Calculated properties

crystal & symmetry & functional & result \\
\hline
Zn$_{17}$ZrHf & No. 160 & r2SCAN meta-GGA & Fermi-level DOS including spin-orbit effects 0.22 per eV per atom; cohesive energy per atom with spin-orbit coupling (SOC) 2.08 eV/atom \\
Bi$_2$Ti$_2$SrO & No. 123 & r2SCAN meta-GGA & Fermi-level DOS including spin-orbit effects 0.18 per eV per atom \\
InAu$_2$La$_6$ & No. 71 & r2SCAN meta-GGA & Fermi-level DOS including spin-orbit effects 1.20 per eV per atom \\
Ba2Ir2Si2B & C2/m & r2SCAN meta-GGA & Fermi-level DOS including spin-orbit effects 0.33 per eV per atom \\